Calculated properties

[r2SCAN + spin-orbit coupling] hexagonal Sr₂Sn₃O₈ (P6₃mc): Eg (r2SCAN+SOC) = 2.57 eV
[r2SCAN + spin-orbit coupling] monoclinic C₁₆H₆O₈Zn₂ (C2/c): Eg (r2SCAN+SOC) = 3.24 eV
[r2SCAN + spin-orbit coupling] Sr2BN2Cl (Pnma): Eg (r2SCAN+SOC) = 3.22 eV
[r2SCAN + spin-orbit coupling] triclinic C₂₄H₂₆N₄S₂ (P1̄): Eg (r2SCAN+SOC) = 2.05 eV
[r2SCAN + spin-orbit coupling] monoclinic Bi₃O₄F (C2): Eg (r2SCAN+SOC) = 2.68 eV
[r2SCAN + spin-orbit coupling] orthorhombic Cd₂GeP₄ (Pnma): Eg (r2SCAN+SOC) = 0.86 eV
[r2SCAN + spin-orbit coupling] C20H10ClFN2O (P-1): Eg (r2SCAN+SOC) = 1.59 eV
[r2SCAN + spin-orbit coupling] monoclinic KAg₂GaF₆ (P2₁/c): Eg (r2SCAN+SOC) = 2.40 eV
[r2SCAN + spin-orbit coupling] Sn3O2F2 (Pnma): Eg (r2SCAN+SOC) = 2.67 eV
[r2SCAN + spin-orbit coupling] monoclinic AlOF (P2₁/c): Eg (r2SCAN+SOC) = 6.00 eV
[r2SCAN + spin-orbit coupling] monoclinic NaAgAs₂O₆ (C2/c): Eg (r2SCAN+SOC) = 1.68 eV
[r2SCAN + spin-orbit coupling] marcasite FeS2 (Pnnm): Eg (r2SCAN+SOC) = 1.32 eV